DFT results

compound & symmetry & system & method & ionization potential [eV] \\
\hline
GaAl2PSb2 & Imm2 & (100) surface, 6.3 Å film & PBEsol & 5.13 \\
Cs2PdTe2 & Immm, #71 & (010) surface, 16.4 Å thick film & LDA & 3.71 \\
Cd2Zn3Se5 & I-4m2 & (100) surface, 8.2 Å film & LDA & 5.71 \\
Rb2Cd2SSe2 & C2/m, #12 & (110) surface, 8.1 Å thick film & r²SCAN & 4.42 \\